Simulation summary

near-interface Ga vacancy with added H in an amorphous HfO₂/amorphous InGa₃Zn₂O₈ stack, 3.0 Å from interface 1 on the amorphous InGa₃Zn₂O₈ side by hybrid DFT (HSE06) (remark: one site in one model; the passivant doesn't stay bonded at the defect; its depth differs with its charge) -> net spin moment (charge state +1) 1 μB, length of the H atom's shortest bond, to O (charge state +1) 0.967 Å, intrinsic atomic orbital (IAO) charge of the H atom (charge state +1) 0.38 e, largest Hirshfeld spin of one atom, on O (charge state +1) 0.48 μB
bare Ru(0001), ordered monolayer of the phosphonic acid C8H19O3P (R-PO(OH)2 → RPO3H* + ½ H2, R = octyl), 4.54 molecules per nm², 2 per cell by BEEF-vdW on rev-vdW-DF2 geometries (remark: not checked against measurements) -> reaction energy per molecule (from the uncoated surface and the gas, negative if favourable) -1.90 eV, work function of the uncoated surface 5.23 eV
amorphous Ga-Zn oxide (Ga:Zn = 1:1), O atom (bonded to 1 Ga and 3 Zn; 2.90 Å from the defect) at an O vacancy holding one H (charge +1; as H on metal; the missing O was bonded to 2 Ga and 2 Zn; nearest metals Ga at 1.8 Å, Zn at 2.0 Å, Ga at 2.5 Å, Zn at 2.7 Å and Zn at 2.9 Å) by HSE06 on r2SCAN geometries (remark: such values missed their lab check; a learned potential made the glass) -> quadrupole coupling C_Q of ¹⁷O -2.34 MHz
5-atom aluminum nucleus on α-cristobalite SiO₂(101) bearing 4.9 single (non-geminal) silanols per nm², most stable structure located, not reacted with the substrate by DFT (PBEsol) (remark: the same calculation in r2SCAN+rVV10 missed its lab check; rests on an intact structure that is metastable against reacting with the surface) -> binding energy per atom against isolated adatoms (positive if bound) 1.37 eV, energy per atom relative to the bulk metal 1.64 eV, binding energy per atom against free atoms (positive if bound) 2.17 eV, energy to split into adsorbed clusters of 3 and 2 atoms 2.88 eV
gaseous RuO2F, name: fluorodioxoruthenium by binary-encounter-Bethe (BEB) theory on Hartree-Fock orbitals with an ωB97M-V threshold (remark: not checked against measurements; its ionization threshold is unsure; Hartree-Fock's electronic state may differ from DFT's) -> total electron-impact ionization cross section at 12 eV 0.0363 Å², total electron-impact ionization cross section at 15 eV 0.312 Å², total electron-impact ionization cross section at 20 eV 1.26 Å², total electron-impact ionization cross section at 30 eV 3.50 Å², total electron-impact ionization cross section at 50 eV 5.81 Å², total electron-impact ionization cross section at 70 eV 6.74 Å²
decomposition of chemisorbed or physisorbed Al(C₂H₅)₂F to surface-bound Al(C₂H₅)₂ and F on Al/Rh-terminated RhAl(110) by rev-vdW-DF2 -> Al-F distance in the transition state (breaking bond) 3.09 Å, magnitude of the transition state's imaginary frequency (rigid slab) 55 cm-1, net Bader charge on the adsorbate in the transition state -0.28 e, zero-point correction to the forward barrier -0.05 eV
4H-SiC (space group #186), complex of interstitial C and a F interstitial defect, 4H polytype, charge -2, spin 1/2, about Cs symmetry, nucleus: C with 4 Si at 1.84 to 1.90 Å, 2.64 Å from the atom with the most spin, mean of 2 alike by hybrid DFT (HSE06) -> isotropic ¹³C hyperfine coupling a 62.5 MHz, axial ¹³C hyperfine coupling b (A∥ = a + 2b) 4.85 MHz, net spin on the atom (in its Voronoi cell) 0.055 electrons, net s spin on the atom (in its PAW sphere) 0.009 electrons, net p spin on the atom (in its PAW sphere) 0.026 electrons
isolated slab with 3 metal-atom layers built from bulk P21/c Hf₀.₅Zr₀.₅O₂ in the (1̄11) orientation, alternating Hf and Zr planes, 4 O per surface per 44 Å² cell replaced by 2 F each by LDA on r2SCAN+rVV10 geometries (remark: not checked against measurements) -> surface energy (mean of both faces, relative to the crystal and free HF and H2O at 0 K) -1.20 J/m2, energy relative to the bulk monoclinic (P21/c) phase and free HF and H2O at 0 K -549.3 meV per cation, energy change from the bare film (per O replaced by 2 F, taking up HF and giving off H2O, negative if favorable) -1.746 eV, magnitude of the difference between its faces' vacuum levels 0.02 eV
single Ga atom on freestanding 1T-PtS₂ monolayer with one S vacancy in the top S layer by RPBE on r2SCAN+rVV10 geometries (remark: the same calculation in r2SCAN+rVV10 missed its lab check; may not be converged; a lower state that displaces an atom of the sheet isn't counted) -> binding energy (at its deepest site, against the free atom, positive if bound) 1.94 eV, energy relative to an adatom on the pristine sheet (at its deepest site) -0.68 eV
the aqueous cleavage of the Si-N bond of Si(OH)3-NH2 (a cluster model of silicon nitride) by OH⁻, 3 further explicit waters, etchant at 1 mol/L, associative path by ωB97M-V/SMD//B3LYP-D4 (remark: this method missed its lab check; the change with temperature is unreliable; ωB97M-V's Si-N barriers are far below those from measured etch rates) -> Gibbs energy barrier at 80 °C (largest rise from the reactants or any minimum reached first) 52.6 kJ/mol, log10 of the Eyring rate per bond in s⁻¹ (80 °C, 1 mol/L of etchant) 5.1
LiIn (space group #227), structure optimized with r2SCAN by r2SCAN with spin–orbit coupling + Boltzmann transport with a constant mean free path (remark: not checked against measurements; the lattice has imaginary phonons at 295 K in one or more functionals) -> transverse orbital magnetoresistance Δρ/ρ (averaged over three axes, with field times mean free path at 100 T nm) 4.2 %, transverse orbital magnetoresistance Δρ/ρ (averaged over three axes, with field times mean free path at 1000 T nm) 140 %, longitudinal orbital magnetoresistance Δρ/ρ (averaged over three axes, with field times mean free path at 100 T nm) 2.5 %, longitudinal orbital magnetoresistance Δρ/ρ (averaged over three axes, with field times mean free path at 1000 T nm) 58 %
clean wurtzite ZnO(101̄0), N atom (in C6H18HfN3; bonded to 2 C and Hf) of the adsorbed product of the step Hf(NMe2)4 → Hf(NMe2)3* + NMe2*, adsorption density 0.75 nm⁻² by r2SCAN ΔSCF on r2SCAN+rVV10 geometries (remark: not checked against measurements; the product may have lower forms) -> core-level N 1s binding-energy shift (relative to N bonded to 2 C and Hf in gaseous Hf(NMe2)4) -0.09 eV, initial-state part of the N 1s shift (relative to N bonded to 2 C and Hf in gaseous Hf(NMe2)4) 0.92 eV, final-state (screening) part of the N 1s shift (relative to N bonded to 2 C and Hf in gaseous Hf(NMe2)4) -1.01 eV
wurtzite AlN co-doped with Hf on 8.33% of cation sites and C on 8.33% of anion sites, zero stress, one Al₄₄Hf₄C₄N₄₄ special quasirandom structure (SQS) by hybrid DFT (HSE06) -> static permittivity perpendicular to c (at fixed strain) 8.55, static permittivity along c (at fixed strain) 13.07
o-HfO₂ (space group #29), complex of O-site C and O-site F, lowest-energy configuration for each charge state by DD-r2SCAN (remark: not checked against measurements) -> relaxation volume (charge -3, Fermi level at the valence band top) 12.8 Å³, relaxation volume (charge -3, Fermi level at the conduction band bottom) 7.4 Å³
a parallel bilayer of BN sliding from Ab Bc to Ab Ca stacking, under a vertical pressure of 8 GPa, sites lettered from the bottom, anions in capitals by rev-vdW-DF2 (remark: not checked against measurements; sensitive to the choice of valence shells) -> sliding barrier 13.35 meV per unit cell, sliding barrier per area 2.450 meV/Å², peak interlayer shear stress 840 MPa
gas-phase dissociation Mg(OH)(OMe) → Mg(OH) + OCH3 by ωB97M-V//ωB97X-D3(BJ) (remark: not checked against measurements) -> bond dissociation energy at 0 K 4.06 eV
decomposition of chemisorbed or physisorbed CHNH₂ to surface-bound CHNH and H on Al/Sc-terminated Al₃Sc(111) by r2SCAN+rVV10//rev-vdW-DF2 (remark: the same calculation in rev-vdW-DF2 missed its lab check) -> activation barrier from the adsorbed reactant 1.27 eV
adsorbate-free Si(001)-(2×1) strained biaxially by −1.5% in the surface plane, reaction Pb (adatom) + Si (top layer) → Pb (top layer) + Si (adatom) (incorporation of an adatom), 2.29 nm² surface cell by r2SCAN+rVV10 -> mean length of the Pb atom's bonds to the host (as an adatom) 2.84 Å, mean length of the Pb atom's bonds to the host (in the top layer) 2.76 Å
gas-phase dissociative electron attachment e⁻ + GeCl4(NHMe2) → GeCl3(NHMe2) + Cl⁻ by ωB97M-V//ωB97X-D3(BJ) (remark: not checked against measurements) -> thermochemical threshold energy at 0 K -0.33 eV
amorphous InGaZnO_x (In/Ga/Zn molar ratio 1/2/1), O atom (bonded to 1 Ga and 2 Zn; 2.91 Å from the defect) at an O vacancy holding one H (charge -1; as H on metal; the missing O was bonded to 3 Ga; nearest metals In at 1.6 Å, Zn at 1.7 Å, In at 2.6 Å, Ga at 2.7 Å and Zn at 3.9 Å) by DFT (r2SCAN) (remark: not checked against measurements; a learned potential made the glass; metals trap two of the electrons, and in HSE06 such forms are almost never as stable as charge +1; without the cell's charged background, about 0.2 eV higher per unit of positive charge; with the core hole its sign may differ) -> initial-state O 1s binding-energy shift (relative to its element's mean in the defect-free film) -0.54 eV, initial-state O 1s binding-energy shift (relative to the same atom without the defect) 0.01 eV
Cu + Xe system (two neutral atoms in free space), lowest state found, V(r)/(Z_1Z_2e²/4πε_0r) by scalar-relativistic r2SCAN (remark: not checked against measurements) -> screening function (2.2 Å apart) 5.03e-05, screening function (2.4 Å apart) 8.95e-06, screening function (2.6 Å apart) -6.19e-06
CH₃C on CoSi₂(110) with mixed Co/Si termination, surface cell area 1.21 nm² by rev-vdW-DF2 (remark: not checked against measurements; the surface itself rearranges) -> mean formation energy per adsorbate (8.2 per nm², against CH4(g) and H2(g)) 1.99 eV, mean formation energy per adsorbate (9.9 per nm², against CH4(g) and H2(g)) 2.18 eV
wurtzite AlN with Ca on 8.33% of the cation sites and Ta on 4.17% of the cation sites, stress-free, one quasi-random Al42Ca4Ta2N48 cell by r2SCAN+rVV10 -> volume per cation site 21.99 Å³, c/a ratio 1.584, mean internal parameter u 0.3842
Ti in the fcc-Cu Σ9(111)/(1̄1̄5)[11̄0] asymmetric tilt GB, Cu-site substitution at the loosest site, GB area per solute 1.00 nm² by DFT (r2SCAN) (remark: this method missed its lab check) -> segregation energy from a substitutional site in bulk Cu (negative if bound) -0.33 eV